SnSc2Se4 [C2/m] was studied in PET-OMAD-S (machine-learned potential), where its shear modulus (VRH average) equals 23.02 GPa, its E_VRH equals 58.88 GPa, its Poisson's ratio (Voigt–Reuss–Hill average) equals 0.279, its longitudinal sound speed in the polycrystalline material equals 3.927 km s⁻¹, its polycrystalline transverse sound velocity equals 2.175 km s⁻¹ and its Debye characteristic temperature from elastic data equals 244.9 K.